Calculated properties

- Al5Si3 [Imma, no. 74], start: r²SCAN: G₀W₀@r2SCAN lifetime of electrons at 2 eV by G0W0 16.9 fs, inelastic mean free path of electrons at 2 eV by G0W0 10.8 nm, lifetime of holes at 2 eV by G0W0 15.2 fs, inelastic mean free path of holes at 2 eV by G0W0 9.4 nm, inelastic mean free path of electrons at 5 eV by G0W0 2.6 nm
- Cu3InZn3 [I4mm, no. 107]: G₀W₀@r2SCAN lifetime of electrons at 2 eV by G0W0 17.1 fs, inelastic mean free path of electrons at 2 eV by G0W0 21.3 nm, inelastic mean free path of electrons at 5 eV by G0W0 4.7 nm, lifetime of holes at 2 eV by G0W0 18.8 fs, inelastic mean free path of holes at 2 eV by G0W0 13.1 nm
- Hf2B3 [Cmcm], start: r²SCAN: G₀W₀@r2SCAN lifetime of electrons at 2 eV by G0W0 14.6 fs, inelastic mean free path of electrons at 2 eV by G0W0 10.2 nm, lifetime of holes at 2 eV by G0W0 8.9 fs, inelastic mean free path of holes at 2 eV by G0W0 2.9 nm, inelastic mean free path of electrons at 5 eV by G0W0 2.2 nm
- In5SnTe6 [P-3m1, no. 164], start: r²SCAN: G₀W₀@r2SCAN lifetime of electrons at 2 eV by G0W0 14.6 fs, inelastic mean free path of electrons at 2 eV by G0W0 8.5 nm, lifetime of holes at 2 eV by G0W0 8.7 fs, inelastic mean free path of holes at 2 eV by G0W0 5.5 nm, inelastic mean free path of electrons at 5 eV by G0W0 2.0 nm
- Au2In3Sn [P-4m2, no. 115], start: r²SCAN: G₀W₀@r2SCAN lifetime of electrons at 2 eV by G0W0 13.8 fs, inelastic mean free path of electrons at 2 eV by G0W0 12.1 nm, lifetime of holes at 2 eV by G0W0 10.4 fs, inelastic mean free path of holes at 2 eV by G0W0 9.5 nm, inelastic mean free path of electrons at 5 eV by G0W0 3.3 nm
- B2 ZrCo [Pm-3m]: G₀W₀@r2SCAN lifetime of electrons at 2 eV by G0W0 5.8 fs, inelastic mean free path of electrons at 2 eV by G0W0 2.2 nm, inelastic mean free path of electrons at 5 eV by G0W0 1.0 nm, lifetime of holes at 2 eV by G0W0 8.3 fs, inelastic mean free path of holes at 2 eV by G0W0 1.8 nm
- In3Li2Sn3 [R-3m, no. 166]: G₀W₀@r2SCAN lifetime of electrons at 2 eV by G0W0 13.2 fs, inelastic mean free path of electrons at 2 eV by G0W0 6.5 nm, inelastic mean free path of electrons at 5 eV by G0W0 1.8 nm, lifetime of holes at 2 eV by G0W0 8.1 fs, inelastic mean free path of holes at 2 eV by G0W0 3.7 nm
- Ba6PdPt2 [P-3m1, no. 164], start: r²SCAN: G₀W₀@r2SCAN lifetime of electrons at 2 eV by G0W0 3.1 fs, inelastic mean free path of electrons at 2 eV by G0W0 0.6 nm, lifetime of holes at 2 eV by G0W0 7.4 fs, inelastic mean free path of holes at 2 eV by G0W0 1.6 nm, inelastic mean free path of electrons at 5 eV by G0W0 0.3 nm